DFT results

Q: What does r2SCAN on HSE06 geometries give for C on O's site next to S on O's site in beta-Ga2O3 (C2/m) (charge +1, spin 1/2, on the O site with 3 Ga at a mean 1.91 Å and the O site with 3 Ga at a mean 1.91 Å, about C1 symmetry, nucleus: Ga with 5 O at 1.92 to 2.03 Å, 4.29 Å from the atom with the most spin) (remark: this charge is never the stable one; the isotropic part lacks core polarization; in a test radical the isotropic part was over 25% off the all-electron value)?
A: The ⁶⁹Ga isotropic hyperfine coupling is 29.7 MHz and the anisotropic part (A∥ − a_iso)/2 of the ⁶⁹Ga hyperfine interaction is 3.55 MHz.

Q: What does r2SCAN on HSE06 geometries give for a Ga–N defect pair (GaAs–NAs) in zinc-blende GaAs (F-43m, #216) (charge +1, spin 1/2, about C1 symmetry, nucleus: Ga with 1 N at 2.03 Å, 1 Ga at 2.46 Å and 2 As at 2.54 to 2.58 Å, 2.46 Å from the atom with the most spin) (remark: rough, as it's sensitive to the k-mesh; the isotropic part lacks core polarization; in a test radical the isotropic part was over 25% off the all-electron value)?
A: The ⁶⁹Ga isotropic hyperfine coupling is 53.5 MHz and the anisotropic part (A∥ − a_iso)/2 of the ⁶⁹Ga hyperfine interaction is 14.4 MHz.